{"formula": "B1 LaTe (001) surface", "case": "19.5 Å slab", "xc": "DFT-PBE", "mean NN distance [Å]": 3.192, "height difference between the highest and lowest nuclei in the film [Å]": 16.69, "closest atom–atom distance [Å]": 3.101}
{"formula": "Pd2Ni3", "sg": "Immm", "case": "(001) surface, 13.3 Å film", "xc": "DFT-PBEsol", "mean NN distance [Å]": 2.461, "height difference between the highest and lowest nuclei in the film [Å]": 11.65, "closest atom–atom distance [Å]": 2.389}
{"formula": "CuBS2", "sg": "I-42d", "case": "(110) surface, 3.5 Å film", "xc": "DFT-PBEsol", "mean NN distance [Å]": 1.917, "height difference between the highest and lowest nuclei in the film [Å]": 2.811, "closest atom–atom distance [Å]": 1.813}
{"formula": "ordered Ta2Se0.5S0.5 (110) surface", "sg": "P4mm", "case": "4.7 Å slab", "xc": "DFT-PBEsol", "mean NN distance [Å]": 2.566, "height difference between the highest and lowest nuclei in the film [Å]": 3.301, "closest atom–atom distance [Å]": 2.464}
{"formula": "AgO (001) surface", "sg": "P21/c", "case": "8.1 Å slab", "xc": "DFT-r2SCAN", "mean NN distance [Å]": 2.057, "height difference between the highest and lowest nuclei in the film [Å]": 7.237, "closest atom–atom distance [Å]": 2.001}
{"formula": "ordered SnSe0.5Te0.5 (11-20) surface", "sg": "R-3m", "case": "6.5 Å slab", "xc": "DFT-PBEsol", "mean NN distance [Å]": 2.933, "height difference between the highest and lowest nuclei in the film [Å]": 4.297, "closest atom–atom distance [Å]": 2.868}
{"formula": "ordered W0.5Mo0.5S2", "sg": "C2/m", "case": "nanosheet, 3L", "xc": "PBE+D3(BJ)", "mean NN distance [Å]": 2.403, "separation of the outermost nuclei along the surface normal [Å]": 15.29, "mean layer spacing [Å]": 6.072}
{"formula": "In", "sg": "I4/mmm", "case": "(100) surface, 10.1 Å film", "xc": "DFT-PBEsol", "mean NN distance [Å]": 3.200, "height difference between the highest and lowest nuclei in the film [Å]": 8.042}
{"formula": "NiFe (11-20) surface", "sg": "R-3m", "case": "6.3 Å slab", "xc": "DFT-PBE", "mean NN distance [Å]": 2.438, "height difference between the highest and lowest nuclei in the film [Å]": 4.966, "closest atom–atom distance [Å]": 2.389}
{"formula": "Ge3C", "sg": "P3m1", "case": "(11-20) surface, 7.3 Å film", "xc": "DFT-PBE", "mean NN distance [Å]": 2.098, "height difference between the highest and lowest nuclei in the film [Å]": 6.971, "closest atom–atom distance [Å]": 1.917}
{"formula": "NbSSe", "sg": "P-3m1", "case": "nanosheet, 3L", "xc": "PBE+D3(BJ)", "mean NN distance [Å]": 2.508, "separation of the outermost nuclei along the surface normal [Å]": 15.51, "mean layer spacing [Å]": 6.129}
{"formula": "LaO", "sg": "Fm-3m", "case": "(110) surface, 7.2 Å film", "xc": "DFT-PBEsol", "mean NN distance [Å]": 2.434, "height difference between the highest and lowest nuclei in the film [Å]": 5.389, "closest atom–atom distance [Å]": 2.403}
{"formula": "NiCuZn2", "sg": "Pmmm", "case": "(110) surface, 6.3 Å film", "xc": "DFT-PBEsol", "mean NN distance [Å]": 2.485, "height difference between the highest and lowest nuclei in the film [Å]": 4.388, "closest atom–atom distance [Å]": 2.423}
{"formula": "WZ AlAs (10-10) surface", "case": "7.0 Å slab", "xc": "DFT-PBE", "mean NN distance [Å]": 2.427, "height difference between the highest and lowest nuclei in the film [Å]": 5.189, "closest atom–atom distance [Å]": 2.385}
{"formula": "WMo2Si6", "sg": "Immm", "case": "(010) surface, 7.8 Å film", "xc": "DFT-PBEsol", "mean NN distance [Å]": 2.525, "height difference between the highest and lowest nuclei in the film [Å]": 6.291, "closest atom–atom distance [Å]": 2.505}
{"formula": "anticotunnite Na2S (001) surface", "case": "16.6 Å slab", "xc": "DFT-PBEsol", "mean NN distance [Å]": 2.729, "height difference between the highest and lowest nuclei in the film [Å]": 14.99, "closest atom–atom distance [Å]": 2.645}
{"formula": "ordered Cd0.5Mg0.5S0.5Se0.5 (11-20) surface", "sg": "R3m", "case": "6.3 Å slab", "xc": "DFT-PBE", "mean NN distance [Å]": 2.468, "height difference between the highest and lowest nuclei in the film [Å]": 4.529, "closest atom–atom distance [Å]": 2.386}
{"formula": "Sb4As3Br3", "sg": "C2/m", "case": "sheet, 1 layer", "xc": "PBE+D3(BJ)", "mean NN distance [Å]": 2.812, "separation of the outermost nuclei along the surface normal [Å]": 7.098, "a-axis length [Å]": 4.011, "cell length b [Å]": 7.196}
{"formula": "MnVO4 (100) surface", "sg": "Cmmm", "case": "12.6 Å slab", "xc": "DFT-PBEsol", "mean NN distance [Å]": 1.821, "height difference between the highest and lowest nuclei in the film [Å]": 12.12, "closest atom–atom distance [Å]": 1.724}
{"formula": "PdTiMoS6", "sg": "Cm", "case": "nanosheet, 3L", "xc": "PBE+D3(BJ)", "mean NN distance [Å]": 2.380, "separation of the outermost nuclei along the surface normal [Å]": 14.82, "mean layer spacing [Å]": 5.595}
{"formula": "ordered Ta0.5Nb0.5N (100) surface", "sg": "Imm2", "case": "5.9 Å slab", "xc": "DFT-PBE", "mean NN distance [Å]": 2.115, "height difference between the highest and lowest nuclei in the film [Å]": 4.268, "closest atom–atom distance [Å]": 2.050}
{"formula": "Ag2Cu3Cl4Br", "sg": "R3m", "case": "(11-20) surface, 3.9 Å film", "xc": "DFT-PBE", "mean NN distance [Å]": 2.336, "height difference between the highest and lowest nuclei in the film [Å]": 2.951, "closest atom–atom distance [Å]": 2.234}
{"formula": "PtGe2 (010) surface", "sg": "Pnnm", "case": "9.3 Å slab", "xc": "DFT-PBEsol", "mean NN distance [Å]": 2.477, "height difference between the highest and lowest nuclei in the film [Å]": 7.801, "closest atom–atom distance [Å]": 2.442}
{"formula": "NaZn2Ga2 (100) surface", "sg": "I4/mmm", "case": "7.9 Å slab", "xc": "DFT (LDA)", "mean NN distance [Å]": 2.584, "height difference between the highest and lowest nuclei in the film [Å]": 6.183, "closest atom–atom distance [Å]": 2.422}
{"formula": "Tl2O", "sg": "R-3m", "case": "sheet, 1 layer", "xc": "r2SCAN+D3(BJ)", "mean NN distance [Å]": 2.534, "separation of the outermost nuclei along the surface normal [Å]": 3.055, "a-axis length [Å]": 3.501}
{"formula": "Bi3SbTe6", "sg": "Cm", "case": "nanosheet, 1-layer", "xc": "PBE+D3(BJ)", "mean NN distance [Å]": 3.054, "separation of the outermost nuclei along the surface normal [Å]": 7.566, "a-axis length [Å]": 4.312, "cell length b [Å]": 7.483}
{"formula": "ordered W0.5Mo0.5 (100) surface", "sg": "Cmmm", "case": "6.3 Å slab", "xc": "DFT-PBEsol", "mean NN distance [Å]": 2.592, "height difference between the highest and lowest nuclei in the film [Å]": 4.412, "closest atom–atom distance [Å]": 2.586}
{"formula": "PdAg2 (001) surface", "sg": "Immm", "case": "4.3 Å slab", "xc": "DFT-PBE", "mean NN distance [Å]": 2.813, "height difference between the highest and lowest nuclei in the film [Å]": 2.795, "closest atom–atom distance [Å]": 2.794}
{"formula": "Al2Cu (001) surface", "sg": "Immm", "case": "16.6 Å slab", "xc": "DFT-PBEsol", "mean NN distance [Å]": 2.669, "height difference between the highest and lowest nuclei in the film [Å]": 15.12, "closest atom–atom distance [Å]": 2.665}
{"formula": "scheelite-type YCrO4 (001) surface", "case": "8.4 Å slab", "xc": "DFT-PBEsol", "mean NN distance [Å]": 1.795, "height difference between the highest and lowest nuclei in the film [Å]": 7.371, "closest atom–atom distance [Å]": 1.669}
{"formula": "TiTaC2 (11-20) surface", "sg": "R-3m", "case": "9.3 Å slab", "xc": "DFT-PBEsol", "mean NN distance [Å]": 2.120, "height difference between the highest and lowest nuclei in the film [Å]": 7.718, "closest atom–atom distance [Å]": 2.044}
{"formula": "rock-salt ZnO", "sg": "Fm-3m", "case": "(001) surface, 13.0 Å film", "xc": "DFT-PBE", "mean NN distance [Å]": 2.158, "height difference between the highest and lowest nuclei in the film [Å]": 10.87, "closest atom–atom distance [Å]": 2.137}